CsLa<sub>2</sub>Y<sub>2</sub>Te<sub>5</sub> (P6<sub>3</sub>/mmc, No. 194); r2SCAN+rVV10; shear modulus 21 GPa; E-modulus 55 GPa
(11-1) CaAlSiBO<sub>6</sub> surface (C2, No. 5); r2SCAN meta-GGA; γ<sub>surf</sub> 1.22 J/m²
BaSrTaNbO<sub>7</sub> (Cm, No. 8); the study of doping limits (r2SCAN, against HSE06's band edges); n-type Fermi-level limit below E<sub>C</sub> -0.83 eV
Sc<sub>2</sub>O<sub>3</sub> (scandium sesquioxide) (R-3c, No. 167); PBE0; calculated E<sub>g</sub>^dir 6.96 eV; mass per unit volume 3.94 g/cm^3; formation energy with respect to competing phases 40 meV atom⁻¹; vs measured: Sc2O3 (Ia-3): band gap 6.0 eV (approximate); Sc2O3 (body-centred cubic, Ia-3): density 3.864 g/cm³
Mg2NiRhAs2 (P-4m2); r2SCAN meta-GGA; net spin moment 0.00 μB per atom
(001) RbNaGe<sub>2</sub>O<sub>5</sub> surface (P2<sub>1</sub>/c, No. 14); r2SCAN meta-GGA; γ<sub>surf</sub> 0.34 J/m²
Th<sub>3</sub>Te (Pbcm, No. 57); r2SCAN meta-GGA; shear modulus 23 GPa; E-modulus 60 GPa
AgHfF7 (P21); r2SCAN+rVV10; shear modulus 38 GPa; E-modulus 93 GPa
Sc<sub>2</sub>TiTa<sub>2</sub>N<sub>5</sub> (R-3m, No. 166); r2SCAN meta-GGA; volume per atom 10.6 Å³ per atom
K<sub>5</sub>V<sub>2</sub>O<sub>6</sub>(O<sub>2</sub>)<sub>3</sub> (P1, No. 1); r2SCAN meta-GGA; shear modulus 12 GPa; E-modulus 32 GPa
1T-rhodium ditelluride (P-3m1, No. 164); r2SCAN+rVV10; net spin moment 0.00 μB per atom
Nb5Ge3C (P63/mcm), (10-10) surface; r2SCAN+rVV10; work function φ 4.74 eV
Hf<sub>2</sub>Zr<sub>2</sub>TiC<sub>4</sub>N (C2/m, No. 12); r2SCAN meta-GGA; K<sub>0</sub> 247 GPa
CaTbTl<sub>2</sub> (P4/mmm, No. 123); r2SCAN meta-GGA; mass per unit volume 9.10 g/cm^3; formation energy with respect to competing phases 9 meV atom⁻¹; DOS at E<sub>F</sub> 0.53 per eV per atom
Sc3SiS2 (Immm); r2SCAN meta-GGA; net spin moment 0.00 μB per atom
Li<sub>3</sub>YN<sub>2</sub> (Ia-3, No. 206); derived from HSE06, and from the study of doping limits (r2SCAN, against HSE06's band edges); width of the Fermi-level window between the doping limits 1.95 eV